Computed values

- NbSbSe4 (P3): r2SCAN+rVV10 crystallographic density Dx 5.70 g/cm3, energy above the convex hull of competing phases 42 meV atom⁻¹, cohesive energy per atom 3.99 eV atom⁻¹, D(EF) 0.24 per eV per atom
- nickel(II) antimonate (P42/mnm): r2SCAN+U crystallographic density Dx 6.58 g/cm3, energy above the convex hull of competing phases -163 meV atom⁻¹